CuAu-ordered InGaSb2 [P-4m2], Zn on Ga's site / the study of a defect (r2SCAN+rVV10, against HSE06's band edges) / defect formation energy at mid-gap under the most favorable growth conditions -0.04 eV